Computed values

1. Sb2SSeTe, neutral Te vacancy (6-fold site) in a sheet, cell size N_atoms = 20: MS2 (remark: doubtful) CBM depth below vacuum 4.6 eV
2. Sr2N (R-3m), (11-20) surface, 5.7 Å film: DFT-PBE DOS within ~0.2 eV of EF 0.630 states/eV per atom
3. WNbGeSi3 (Pm, monoclinic), Ga at the Si position (next to 4 Ge, 3 Nb, 1 Si and 2 W), sublattice concentration 1/12: DFT-PBEsol lattice parameter a 4.661 Å, cell length b 4.610 Å, unit cell dimension c 8.017 Å, average distance from the dopant site to its 10 nearest neighbors 2.699 Å, change in cell volume per atom 0.736 %
4. ordered Sn0.25Ge0.75S0.5Te0.5 (Pm, monoclinic): SevenNet-l3i5 (machine-learned potential) compression modulus 21 GPa
5. ZnCu3 (Pmmm, orthorhombic), (110) surface plane, d_slab = 4.2 Å: DFT-PBEsol E_surf 1.4 J/m²
6. lautite (CuAsS), (001) surface plane, d_slab = 5.5 Å: DFT-r2SCAN (remark: doubtful: it includes the strain energy of another functional's geometry) E_surf 0.9 J/m²
7. CuCo2Ta (P3m1, trigonal), (11-20) surface plane, d_slab = 4.0 Å: DFT-PBEsol magnetization M 0.8 μ_B/atom
8. WSeTe (P6_3mc, hexagonal), two-dimensional crystal, 2L: rev-vdW-DF2 (remark: doubtful) CBM depth below vacuum 4.7 eV
9. ordered Ga0.4Al0.6As0.8Sb0.2 (R3m, rhombohedral): DFT-PBEsol volume 24 Å³/atom
10. diplatinum silicide (I4/mmm, tetragonal): DFT-PBEsol lattice parameter a 3.925 Å, unit cell dimension c 5.938 Å, density 15.18 g/cc, avg. NN distance rNN 2.461 Å, shortest interatomic distance d_min 2.461 Å [lab value: a = 3.933, c = 5.91 Å (α, ZrH2 type, at 34 at.% Si), density 15.196 g/cm³ (α, ZrH2 type, at 34 at.% Si, X-ray density)]
11. ordered W0.5Mo0.5Si2 (Cmmm, orthorhombic): WC (remark: doubtful) DOS within ~0.2 eV of EF 0.088 states/eV per atom
12. sinoite (disilicon dinitride oxide), Bi at the Si position, sublattice concentration 1/12: DFT-PBE net spin magnetic moment per cell 0.999 μB, largest atomic spin magnetic moment 0.238 μB